Computed values

crystal & space group & method & theoretical E$_{gap}$ [eV] & observed \\
\hline
PtSe$_{4}$ & P2$_{1}$/c & rev-vdW-DF2 & 0.0 & - \\
Ca3InTe4 & Pm-3m & PBEsol & 0.0 & - \\
CuMgBeInTe$_{4}$ & I$\bar{4}$ & HSE06 & 1.9 & - \\
Ti$_{4}$Sn$_{14}$IrTaO$_{40}$ & P$\bar{1}$ & r2SCANh & 1.9 & - \\
Rb$_{3}$In$_{4}$I$_{7}$ & R3 & HSE06 & 3.1 & - \\
MgInO(PO$_{4}$) & Pnma & r2SCAN+rVV10 & 4.1 & - \\
InSe & R$\bar{3}$m & r2SCAN & 1.3 & InSe (phase not stated): band gap 1.32 eV (0 K) \\
Be$_{3}$Ga$_{2}$Si$_{6}$O$_{18}$ & C2 & HSE06 & 6.6 & - \\
Mg$_{5}$Zn$_{21}$Ga$_{2}$Se$_{28}$ & Cm & r2SCANh & 1.1 & - \\
Bi$_{2}$S$_{3}$ & Fddd & r2SCAN+rVV10 & 1.2 & Bi2S3 (Pnma): band gap 1.3 eV (direct) \\
Ba$_{3}$Pt$_{2}$ & R$\bar{3}$ & r2SCAN+rVV10 & 0.0 & - \\
Y2SiTe4 & R-3m & HSE06 & 1.4 & - \\
BaCuSi4O10 & P4/ncc & r2SCAN+U & 3.0 & - \\
Li$_{2}$SiS$_{3}$ & Cmc2$_{1}$ & r2SCAN+rVV10 & 3.4 & - \\
MgSc$_{2}$Ga$_{2}$O$_{7}$ & Pm & r2SCAN & 3.8 & - \\
PdO$_{2}$ & Pnnm & r2SCAN+rVV10 & 0.8 & - \\
In$_{15}$RhMo$_{8}$O$_{48}$ & Cmm2 & G0W0 with spin-orbit coupling & 1.4 & - \\
Rb$_{2}$C$_{9}$ & P6/mmm & r2SCAN & 0.0 & - \\
Na$_{4}$BaSrO$_{4}$ & P$\bar{3}$m1 & HSE06 & 4.3 & - \\
Sc$_{4}$Se$_{3}$SCl$_{4}$ & P2$_{1}$/m & DD-RSH-CAM with spin-orbit coupling & 3.0 & - \\
CaBiAlTiO$_{6}$ & R3 & HSE06 & 4.3 & - \\
Rb$_{5}$AgP$_{2}$ & P6$_{3}$/mmc & HSE06 & 0.8 & - \\
HfCl$_{2}$ & P6$_{3}$/mmc & HSE06 & 1.4 & - \\
Ca4LaO4N & I4/m & HSE06 & 1.9 & - \\